Simulation summary

According to rev-vdW-DF2, solid Al2(C7H10NO)2(Me)4 (C7H10NO has SMILES [O-]N=C1CC2CCC1C2) (molecular crystal, space group C2/c, Z = 2 in the primitive cell) has an average aluminum–oxygen bond length of 1.824 Å, an average aluminum–nitrogen bond length of 1.978 Å, an average aluminum–carbon bond length of 1.981 Å, a shortest H···H contact between neighboring molecules of 2.08 Å, a shortest intermolecular oxygen–hydrogen contact distance of 2.48 Å and a shortest intermolecular carbon–hydrogen contact distance of 2.82 Å.